Task: estimate the harmonic transition-state theory on optB88-vdW//rev-vdW-DF2 result for Al(CH3CH(CH2)CH3)2* + RhCl(CO)2* → Al(CH3CH(CH2)CH3)2Cl* + Rh(CO)2* on the Al/Rh-terminated RhAl(110) surface (remark: the same calculation in rev-vdW-DF2 missed its lab check on barriers).
Answer: log10 of the forward rate constant in s⁻¹ (200 °C, per site at unit coverages) 8.2, log10 of the forward rate constant in s⁻¹ (300 °C, per site at unit coverages) 9.0 and log10 of the forward rate constant in s⁻¹ (400 °C, per site at unit coverages) 9.5

Q: What does harmonic transition-state theory on r2SCAN+rVV10//rev-vdW-DF2 give for the reaction CH3OH* → CH3O* + H* on Al-terminated Al3Ta(110) (remark: the same calculation in rev-vdW-DF2 missed its lab check on barriers)?
A: The log10 of the forward rate constant in s⁻¹ (200 °C) is 8.8, the log10 of the forward rate constant in s⁻¹ (300 °C) is 9.5, the log10 of the forward rate constant in s⁻¹ (400 °C) is 10.0, the log10 of the backward rate constant in s⁻¹ (300 °C, per site at unit coverages) is 1.8 and the log10 of the reaction probability per collision from the gas (300 °C) is -0.2.

Q: What does harmonic transition-state theory on RPBE//rev-vdW-DF2 give for the ligand-dissociation step Ru(cyclo[C(CH2CH2)CHCHCHCHCH])(CH2CHCHCH2)* ⟶ Ru(CH2CHCHCH2)* + cyclo[C(CH2CH2)CHCHCHCHCH]* at the Ru(10-15) surface (remark: a bond is so stretched that an adsorbate may be little more than its pieces; the barrier may be too low, as DFT didn't follow the whole path)?
A: The log10 of the forward rate constant in s⁻¹ (200 °C) is 9.0, the log10 of the forward rate constant in s⁻¹ (300 °C) is 9.6 and the log10 of the forward rate constant in s⁻¹ (400 °C) is 10.1.

Task: estimate the harmonic transition-state theory on RPBE//rev-vdW-DF2 result for the surface reaction C2H5(ads) + O(ads) → CH3CH(ads) + OH(ads) on Mo(110).
Answer: log10 of the forward rate constant in s⁻¹ (200 °C, per site at unit coverages) -0.8, log10 of the forward rate constant in s⁻¹ (300 °C, per site at unit coverages) 1.6, log10 of the forward rate constant in s⁻¹ (400 °C, per site at unit coverages) 3.3 and log10 of the backward rate constant in s⁻¹ (300 °C, per site at unit coverages) 8.5

Task: estimate the harmonic transition-state theory on optB88-vdW//rev-vdW-DF2 result for the surface reaction CH2CH(ads) + O(ads) → C2H2(ads) + OH(ads) on Co(0001) (remark: the same calculation in rev-vdW-DF2 missed its lab check on barriers).
Answer: log10 of the forward rate constant in s⁻¹ (200 °C, per site at unit coverages) 3.9, log10 of the forward rate constant in s⁻¹ (300 °C, per site at unit coverages) 5.6, log10 of the forward rate constant in s⁻¹ (400 °C, per site at unit coverages) 6.7 and log10 of the backward rate constant in s⁻¹ (300 °C, per site at unit coverages) 2.0

Q: What does harmonic transition-state theory on rev-vdW-DF2 give for *SiCl2CH3 → *SiClCH3 + *Cl over Ni(111) (remark: this method missed its lab check on barriers)?
A: The log10 of the forward rate constant in s⁻¹ (200 °C) is 12.6, the log10 of the forward rate constant in s⁻¹ (300 °C) is 12.6, the log10 of the forward rate constant in s⁻¹ (400 °C) is 12.6 and the log10 of the backward rate constant in s⁻¹ (300 °C, per site at unit coverages) is 7.7.

Task: estimate the harmonic transition-state theory on r2SCAN+rVV10//rev-vdW-DF2 result for the reaction HCN* → CH* + N* on Ir(111) precovered with 5.8 CH per nm² (1.03 nm² cell) (remark: the same calculation in rev-vdW-DF2 missed its lab check on clean surfaces' barriers).
Answer: log10 of the forward rate constant in s⁻¹ (200 °C) -0.6, log10 of the forward rate constant in s⁻¹ (300 °C) 1.7, log10 of the forward rate constant in s⁻¹ (400 °C) 3.3, log10 of the backward rate constant in s⁻¹ (300 °C, per site at unit coverages) -3.1 and log10 of the reaction probability per collision from the gas (300 °C, if the layer doesn't block it) -5.5

Q: What does harmonic transition-state theory on rev-vdW-DF2 give for AlClI* -> AlCl* + I* on γ-TiAl(110) with Al termination (remark: this method missed its lab check on barriers)?
A: The log10 of the forward rate constant in s⁻¹ (200 °C) is 10.4, the log10 of the forward rate constant in s⁻¹ (300 °C) is 10.8, the log10 of the forward rate constant in s⁻¹ (400 °C) is 11.0 and the log10 of the backward rate constant in s⁻¹ (300 °C, per site at unit coverages) is 11.7.

Task: estimate the harmonic transition-state theory on r2SCAN+rVV10//rev-vdW-DF2 result for the reaction C2H2* → CHC* + H* on Si-terminated TaSi2(10-12) (remark: the same calculation in rev-vdW-DF2 missed its lab check on barriers).
Answer: log10 of the forward rate constant in s⁻¹ (200 °C) 4.1, log10 of the forward rate constant in s⁻¹ (300 °C) 5.7, log10 of the forward rate constant in s⁻¹ (400 °C) 6.8, log10 of the backward rate constant in s⁻¹ (300 °C, per site at unit coverages) 3.7 and log10 of the reaction probability per collision from the gas (300 °C) 0.0

Task: estimate the harmonic transition-state theory on optB88-vdW//rev-vdW-DF2 result for SiClF3* → SiClF2* + F* on the Ni/Si-terminated NiSi(010) surface (lattice parameters b < a < c) (remark: the same calculation in rev-vdW-DF2 missed its lab check on barriers).
Answer: log10 of the forward rate constant in s⁻¹ (200 °C) 4.1, log10 of the forward rate constant in s⁻¹ (300 °C) 5.5, log10 of the forward rate constant in s⁻¹ (400 °C) 6.5, log10 of the backward rate constant in s⁻¹ (300 °C, per site at unit coverages) -1.2 and log10 of the reaction probability per collision from the gas (300 °C) -7.5

Task: estimate the harmonic transition-state theory on optB88-vdW//rev-vdW-DF2 result for *BHCl2 → *BHCl + *Cl over Rh(211) (remark: the same calculation in rev-vdW-DF2 missed its lab check on barriers).
Answer: log10 of the forward rate constant in s⁻¹ (200 °C) 11.2, log10 of the forward rate constant in s⁻¹ (300 °C) 11.5, log10 of the forward rate constant in s⁻¹ (400 °C) 11.7, log10 of the backward rate constant in s⁻¹ (300 °C, per site at unit coverages) 2.9 and log10 of the reaction probability per collision from the gas (300 °C) 0.0

Task: estimate the harmonic transition-state theory on r2SCAN+rVV10//rev-vdW-DF2 result for Al(N(CH3)2)Br2* → AlBr2* + N(CH3)2* over the Al/Sc-terminated Al3Sc (111) surface (remark: the same calculation in rev-vdW-DF2 missed its lab check on barriers).
Answer: log10 of the forward rate constant in s⁻¹ (200 °C) 5.4, log10 of the forward rate constant in s⁻¹ (300 °C) 6.9, log10 of the forward rate constant in s⁻¹ (400 °C) 7.9, log10 of the backward rate constant in s⁻¹ (300 °C, per site at unit coverages) 8.7 and log10 of the reaction probability per collision from the gas (300 °C) 0.0

Task: estimate the harmonic transition-state theory on optB88-vdW//rev-vdW-DF2 result for the reaction SiHOCH(CH3)2* → SiOCH(CH3)2* + H* on Si-terminated C49-TiSi2(021) (axes a < c < b) (remark: the same calculation in rev-vdW-DF2 missed its lab check on barriers; the surface itself rearranges).
Answer: log10 of the forward rate constant in s⁻¹ (200 °C) 10.9, log10 of the forward rate constant in s⁻¹ (300 °C) 11.5 and log10 of the forward rate constant in s⁻¹ (400 °C) 11.8

Q: What does harmonic transition-state theory on rev-vdW-DF2 give for the reaction Ir(cyclo[CCHCHCHCH])(C2H4)2* → Ir(C2H4)2* + cyclo[CCHCHCHCH]* on Si-terminated IrSi(011) (axes b < a < c) (remark: this method missed its lab check on barriers)?
A: The log10 of the forward rate constant in s⁻¹ (200 °C) is 3.1, the log10 of the forward rate constant in s⁻¹ (300 °C) is 4.9, the log10 of the forward rate constant in s⁻¹ (400 °C) is 6.1 and the log10 of the backward rate constant in s⁻¹ (300 °C, per site at unit coverages) is 2.3.

Q: What does harmonic transition-state theory on rev-vdW-DF2 give for the elementary step CH3CC* → CH2CC* + H* on β-Mo2N(001) (Mo/N termination) (remark: this method missed its lab check on barriers)?
A: The log10 of the forward rate constant in s⁻¹ (200 °C) is 9.2, the log10 of the forward rate constant in s⁻¹ (300 °C) is 9.7 and the log10 of the forward rate constant in s⁻¹ (400 °C) is 10.1.

Task: estimate the harmonic transition-state theory on RPBE//rev-vdW-DF2 result for the dissociation of adsorbed SiClCH2CHCH2 into adsorbed CH2CHCH2 and SiCl on the Si-terminated NiSi2(111) surface.
Answer: log10 of the forward rate constant in s⁻¹ (200 °C) 8.6, log10 of the forward rate constant in s⁻¹ (300 °C) 9.6, log10 of the forward rate constant in s⁻¹ (400 °C) 10.3 and log10 of the backward rate constant in s⁻¹ (300 °C, per site at unit coverages) 12.3

Task: estimate the harmonic transition-state theory on rev-vdW-DF2 result for the reaction RhCl(PF3)2(a) → Rh(PF3)2(a) + Cl(a) on RhSi(011) in the MnP structure with Si termination (axes b < a < c) (remark: this method missed its lab check on barriers; the barrier may be too low, as DFT didn't follow the whole path; it probably has a faster way to split).
Answer: log10 of the forward rate constant in s⁻¹ (200 °C) 7.0, log10 of the forward rate constant in s⁻¹ (300 °C) 8.0, log10 of the forward rate constant in s⁻¹ (400 °C) 8.7, log10 of the backward rate constant in s⁻¹ (300 °C, per site at unit coverages) 3.1 and log10 of the reaction probability per collision from the gas (300 °C) 0.0

Task: estimate the harmonic transition-state theory on r2SCAN+rVV10//rev-vdW-DF2 result for the reaction SiHN(C(CH3)(NCH3))(CH3)* → SiN(C(CH3)(NCH3))(CH3)* + H* on Si-terminated CoSi2(111) (remark: the same calculation in rev-vdW-DF2 missed its lab check on barriers).
Answer: log10 of the forward rate constant in s⁻¹ (200 °C) 1.5, log10 of the forward rate constant in s⁻¹ (300 °C) 3.6, log10 of the forward rate constant in s⁻¹ (400 °C) 5.1 and log10 of the backward rate constant in s⁻¹ (300 °C, per site at unit coverages) -1.9

Q: What does harmonic transition-state theory on rev-vdW-DF2 give for the ring-opening step C6(ring, ad) → C6(chain, ad) on the Si-terminated Mo3Si(110) slab (chain-C6: a chain of bare carbon atoms, ring-C6: a ring of bare carbon atoms) (remark: this method missed its lab check on barriers)?
A: The log10 of the forward rate constant in s⁻¹ (200 °C) is 6.1, the log10 of the forward rate constant in s⁻¹ (300 °C) is 7.4, the log10 of the forward rate constant in s⁻¹ (400 °C) is 8.4 and the log10 of the backward rate constant in s⁻¹ (300 °C) is -1.6.

Task: estimate the harmonic transition-state theory on r2SCAN+rVV10//rev-vdW-DF2 result for the reaction (EtCp)* → cyclo[C(CHCH3)CHCHCHCH]* + H* on Al-terminated RuAl(100) (remark: the same calculation in rev-vdW-DF2 missed its lab check on barriers).
Answer: log10 of the forward rate constant in s⁻¹ (200 °C) 3.0, log10 of the forward rate constant in s⁻¹ (300 °C) 4.6, log10 of the forward rate constant in s⁻¹ (400 °C) 5.8 and log10 of the backward rate constant in s⁻¹ (300 °C, per site at unit coverages) 3.2

Task: estimate the harmonic transition-state theory on rev-vdW-DF2 result for the CHCHCHC* fragmentation step giving CHCHC* + CH* on a θ-CuAl2(001) slab terminated by Al (remark: this method missed its lab check on barriers).
Answer: log10 of the forward rate constant in s⁻¹ (200 °C) 1.2, log10 of the forward rate constant in s⁻¹ (300 °C) 3.3, log10 of the forward rate constant in s⁻¹ (400 °C) 4.8 and log10 of the backward rate constant in s⁻¹ (300 °C, per site at unit coverages) 0.1

Q: What does harmonic transition-state theory on RPBE//rev-vdW-DF2 give for the reaction AlH2Cl* → AlHCl* + H* on W(110)?
A: The log10 of the forward rate constant in s⁻¹ (200 °C) is 12.8, the log10 of the forward rate constant in s⁻¹ (300 °C) is 12.9, the log10 of the forward rate constant in s⁻¹ (400 °C) is 12.9, the log10 of the backward rate constant in s⁻¹ (300 °C, per site at unit coverages) is 11.2 and the log10 of the reaction probability per collision from the gas (300 °C) is 0.0.

Q: What does harmonic transition-state theory on optB88-vdW//rev-vdW-DF2 give for SiCl3N(CH3)2 dissociation into N(CH3)2 and SiCl3 on the Ni-terminated (100) surface of δ-Ni2Si (lattice axes b < a < c) (remark: the same calculation in rev-vdW-DF2 missed its lab check on barriers; DFT didn't follow the whole path)?
A: The log10 of the forward rate constant in s⁻¹ (200 °C) is 3.5, the log10 of the forward rate constant in s⁻¹ (300 °C) is 5.1, the log10 of the forward rate constant in s⁻¹ (400 °C) is 6.2, the log10 of the backward rate constant in s⁻¹ (300 °C, per site at unit coverages) is 0.7 and the log10 of the reaction probability per collision from the gas (300 °C) is -1.1.

Task: estimate the harmonic transition-state theory on RPBE//rev-vdW-DF2 result for the reaction cyclo[CCCHCHCH]* → CHCHCCCH* on Co/Si-terminated CoSi(100) precovered with 16.2 Si per nm² (cell cross-section 1.17 nm^2) (remark: the surface itself rearranges; the layer rearranges into a lower form than its reference; the barrier may be far too high, as the path may not begin at the reactant's lowest pose; the layer is metastable).
Answer: log10 of the forward rate constant in s⁻¹ (200 °C) -20.5, log10 of the forward rate constant in s⁻¹ (300 °C) -14.7 and log10 of the forward rate constant in s⁻¹ (400 °C) -10.6